elpasolite InNaCs₂F₆, point defect K_Na, 1-in-4 replacement
functional: SevenNet-0 (machine-learned potential)
substitution energy: 0.0 eV

AuLaO2 (P63/mmc), Pb substituting for La, 1 in 8
functional: RPBE
remark: doubtful: it includes the strain energy of another functional's geometry
substitution energy: 7.0 eV

TaTiSi₂ (Immm, #71), point defect Sb_Si, 1-in-16 replacement
functional: PET-MAD-S 1.6 (machine-learned potential)
substitution energy: 0.8 eV

In₃As₂Sb (Pm, #6), point defect Ge_Sb (site 1 of 2), 1-in-4 replacement
functional: PET-OMAD-S (machine-learned potential)
substitution energy: 0.7 eV

C15 Zn₂Hf (Fd3̄m, #227), point defect Mn_Hf, 1-in-8 replacement
functional: PET-OMat-S (machine-learned potential)
substitution energy: 0.8 eV

ZrV2 (I41/amd), Hf substituting for Zr, under -1.2% of biaxial strain in the (001) plane, 1 in 8
functional: GGA-PBEsol
substitution energy: -0.1 eV

GaIn₃Se₂S₂ (P3m1, #156), point defect As_Se (site 1 of 2), 1-in-8 replacement
functional: PET-MAD-S 1.6+D3(BJ) (machine-learned potential)
substitution energy: 1.6 eV

GaInN₂ (P4̄m2, #115), point defect Ge_Ga, 1-in-8 doping, with -2% equibiaxial strain parallel to (001)
functional: GGA-PBE
remark: doubtful
substitution energy: 0.9 eV

B2 HgLi, point defect Au_Hg, 1-in-16 replacement
functional: MACE-MPA-0 (machine-learned potential)
substitution energy: -0.3 eV

SiC (Pmma, #51), point defect P_Si (next to 4 C), 1-in-16 replacement
functional: PET-OMat-S (machine-learned potential)
substitution energy: 1.5 eV

YOI, point defect Cl_O in a sheet, 1-in-8 replacement
functional: GGA-PBE
remark: doubtful: it includes the strain energy of another functional's geometry
substitution energy: 5.9 eV

AlGa₂Sb₃ (P1, #1), point defect Ge_Ga (site 2 of 4), 1-in-8 replacement
functional: GGA-PBE
substitution energy: 0.8 eV

Y3Sc2Al2N7 (R3m), S substituting for N (site 2 of 7), 1 in 21
functional: GGA-PBEsol
remark: doubtful: it includes the strain energy of another functional's geometry
substitution energy: 0.5 eV

AlIn₂As₃ (I4̄m2, #119), point defect P_As (next to 2 Al and 2 In), 1-in-15 replacement
functional: MACE-MPA-0 (machine-learned potential)
substitution energy: -0.1 eV

MgIn2TiN4 (P-6m2), Cd substituting for In, 1 in 8
functional: MACE-MPA-0 (machine-learned potential)
substitution energy: 1.1 eV

MoTaS₄ (P6̄m2, #187), point defect I_S (next to 3 Ta), 1-in-16 replacement
functional: rev-vdW-DF2
remark: doubtful: it includes the strain energy of another functional's geometry
substitution energy: 0.9 eV